Calculated properties

PET-OMat-S (machine-learned potential) gives a neutral P vacancy in InAl2NP2 [Imm2] (30-atom cell, from the pure elements) a formation energy of 3.06 eV.

DFT-PBEsol gives the neutral tellurium vacancy (next to 4 Zn) in MgZn₃SeTe₃ [Cm] (32-atom supercell, elemental reference states) a formation energy of 3.32 eV.

PET-MAD-S 1.6 (machine-learned potential) predicts that a neutral magnesium-on-tin antisite defect in Mg₃Zn₂Sn [P4/mmm] (54-atom supercell, elemental reference states) has a formation energy of -0.31 eV.

PET-OMat-S (machine-learned potential) gives a neutral Co-on-Ge antisite in LaCoIrGe2 [I-4m2] (25-atom cell, from the pure elements) a formation energy of 1.55 eV.

DFT (r2SCAN) gives the neutral yttrium vacancy (next to 8 Cu and 4 Si) in Y₂Cu₃Si [Fmmm] (36-atom supercell, elemental reference states) a formation energy of 3.89 eV.

hybrid DFT (HSE06) gives the neutral copper vacancy in AgCuAl₃ [I4mm] (45-atom supercell, elemental reference states) (remark: doubtful: it includes the strain energy of another functional's geometry) a formation energy of 0.68 eV.

MACE-MPA-0 (machine-learned potential) predicts that the neutral calcium vacancy in CaCu₂P₂ [I4/mmm] (25-atom supercell, elemental reference states) has a formation energy of 2.63 eV.

MS0 gives a neutral Pb vacancy (site 3 of 4) in Pb4Sn3S7 [Cm] (42-atom cell, from the pure elements) (remark: doubtful: it includes the strain energy of another functional's geometry) a formation energy of 1.08 eV.

DFT (r2SCAN) gives the neutral gallium vacancy (next to 1 Hf and 8 Ti) in HfTi₃Ga₂ [Pmc2₁] (24-atom supercell, elemental reference states) a formation energy of 2.80 eV.

DFT-PBEsol predicts that a neutral N interstitial in Pt2Pd9Cu [P4/mmm] (48-atom cell, from the pure elements) has a formation energy of 1.59 eV.

DFT-PBEsol gives the neutral palladium vacancy in Heusler ErPd₂In (32-atom supercell, elemental reference states) (remark: doubtful: the run may have ended in a false, metastable or unconverged electronic or spin state) a formation energy of 1.39 eV.

r2SCAN+D3(BJ) predicts that a neutral S vacancy in Nb4B2SnS [P-6m2] (32-atom cell, from the pure elements) has a formation energy of 4.27 eV.

SevenNet-l3i5 (machine-learned potential) predicts that the neutral yttrium vacancy in YCo₃Cu₂ [P6/mmm] (36-atom supercell, elemental reference states) has a formation energy of 3.69 eV.

SevenNet-l3i5 (machine-learned potential) predicts that a neutral tungsten-on-titanium antisite defect (site 3 of 4) in Ti₄WAl₂C₃ [R3m] (40-atom supercell, elemental reference states) has a formation energy of 0.66 eV.

SevenNet-0 (machine-learned potential) gives the neutral platinum vacancy in NbCo₄Pt [F4̄3m] (24-atom supercell, elemental reference states) a formation energy of 2.86 eV.

hybrid DFT (HSE06) gives the neutral sulfur self-interstitial in Rb₂As₂SSe₃ [P1] (32-atom supercell, elemental reference states) a formation energy of 0.39 eV.

PET-OMat-S (machine-learned potential) gives the neutral tellurium vacancy (site 5 of 6) in WMo₃S₂Te₆ [Cm] (24-atom supercell, elemental reference states) (remark: doubtful: it includes the strain energy of another functional's geometry) a formation energy of 2.57 eV.

DFT-PBEsol predicts that a neutral silicon-on-carbon antisite defect in GeSiC [P3̄m1] (24-atom supercell, elemental reference states) has a formation energy of -0.32 eV.

SevenNet-l3i5 (machine-learned potential) gives neutral fluorine in an interstitial position in CdSbO₃ [R3] (30-atom supercell, elemental reference states) a formation energy of -2.28 eV.

PET-MAD-S 1.6 (machine-learned potential) predicts that a neutral indium-on-platinum antisite defect (site 3 of 3) in Pt₈In₂P [P4/mmm] (33-atom supercell, elemental reference states) has a formation energy of 0.53 eV.

DFT (r2SCAN) gives the neutral magnesium vacancy in MgScNi₄ [F4̄3m] (24-atom supercell, elemental reference states) a formation energy of 1.87 eV.

r2SCAN+rVV10 gives a neutral Cr vacancy in HfCrAl4 [Pmma] (24-atom cell, from the pure elements) a formation energy of -0.17 eV.

PET-OMAD-S (machine-learned potential) predicts that the neutral zinc vacancy (site 1 of 2) in Zr₄Zn₃Al [P4/mmm] (32-atom supercell, elemental reference states) has a formation energy of 1.91 eV.

PET-OMat-S (machine-learned potential) gives a neutral Sn-on-Se antisite (next to 1 In and 5 Sn) in InSn3Se4 [P4/mmm] (32-atom cell, from the pure elements) a formation energy of 1.55 eV.

SevenNet-0 (machine-learned potential) predicts that the neutral scandium self-interstitial in Sc₃RuGa₃Ge₂ [P31m] (54-atom supercell, elemental reference states) has a formation energy of 1.30 eV.

DFT (LDA) gives the neutral tantalum vacancy (site 1 of 2) in HfTa₄VC₄ [P2/m] (30-atom supercell, elemental reference states) (remark: doubtful: it includes the strain energy of another functional's geometry) a formation energy of 6.04 eV.

hybrid DFT (HSE06) predicts that the neutral sulfur vacancy (site 3 of 3) in Pb₈S₅SeTe₂ [P2/m] (32-atom supercell, elemental reference states) (remark: doubtful: it includes the strain energy of another functional's geometry) has a formation energy of 2.37 eV.

DFT (r2SCAN) gives the neutral ruthenium vacancy in SrLaRu₂Ge₂ [P4mm] (24-atom supercell, elemental reference states) a formation energy of 1.28 eV.

hybrid DFT (HSE06) predicts that a neutral K vacancy in KAsS3 [P21] (30-atom cell, from the pure elements) (remark: doubtful: it includes the strain energy of another functional's geometry) has a formation energy of 3.92 eV.

TM gives a neutral Si vacancy in Ti3Ni4Ge2Si2 [C2/m] (33-atom cell, from the pure elements) (remark: doubtful: it includes the strain energy of another functional's geometry) a formation energy of 3.80 eV.

DFT-PBEsol predicts that the neutral nitrogen self-interstitial in TaMo₄N₅ [Amm2] (50-atom supercell, elemental reference states) has a formation energy of 4.01 eV.

DFT-PBEsol predicts that neutral krypton in an interstitial position in ZrPd₁₂Bi₃ [P4/mmm] (32-atom supercell, elemental reference states) has a formation energy of 6.21 eV.